Formula; Space group; System; Method; Remark; Result
Y-Mn-Sn compound Y₆MnSn₂; -; film with its surfaces parallel to the (101̄0) planes, about 14 Å thick (on the ordered crystal's own axes); HSE12; -; "N(E) within ~0.2 eV of E_F 0.318 states/eV per atom; maximum site-projected spin moment 4.191 Bohr magnetons"
yttrium iridium silicide Y₂IrSi₂; P4/mbm; -; HSE06 hybrid DFT; -; N(E) within ~0.2 eV of E_F 0.399 states/eV per atom
zirconium cobalt germanide Zr₂CoGe; P2₁/m; (010) face, 11.2 Å film; HISS; -; N(E) within ~0.2 eV of E_F 0.549 states/eV per atom
Fe-Co-Ni compound Fe₂CoNi₃; P3̄m1; -; r2SCAN meta-GGA; -; "N(E) within ~0.2 eV of E_F 0.922 states/eV per atom; spin polarization P close to the Fermi level -70.70 %; maximum site-projected spin moment 2.881 Bohr magnetons"
SrPdAuSi2; I-4m2; -; HISS; -; N(E) within ~0.2 eV of E_F 0.340 states/eV per atom
Ta-Nb-Ru-Cu compound Ta₂NbRu₂Cu; P4mm; (110) face, 4.3 Å film; DFT-LDA; -; N(E) within ~0.2 eV of E_F 1.074 states/eV per atom
Hf2NiGeSi; C2/m; (010) surface, 5.8 Å film; r2SCAN+rVV10; -; N(E) within ~0.2 eV of E_F 0.811 states/eV per atom
Ti-Fe-Rh compound Ti₃FeRh₂; P4/mmm; (110) face, 6.2 Å film; DFT-LDA; doubtful; N(E) within ~0.2 eV of E_F 0.940 states/eV per atom
plutonium osmium silicide PuOs₂Si₂; I4/mmm; (100) face, 4.1 Å film; PBEsol+SOC; -; "N(E) within ~0.2 eV of E_F 1.780 states/eV per atom; maximum site-projected spin moment 4.509 Bohr magnetons; maximum absolute local orbital moment 2.613 Bohr magnetons"
Sc₂GeSe; R3̄m; (101̄0) face, 6.6 Å film; HSE06 hybrid DFT; -; N(E) within ~0.2 eV of E_F 0.442 states/eV per atom
La2Pd6P; R-3m; (0001) surface, 22.6 Å film; DFT (PBEsol); -; N(E) within ~0.2 eV of E_F 0.534 states/eV per atom
3R-CaGe2; R-3m; -; DFT (PBEsol); -; "N(E) within ~0.2 eV of E_F 0.199 states/eV per atom; mean carrier speed at the Fermi energy 4.562 10⁵ m/s"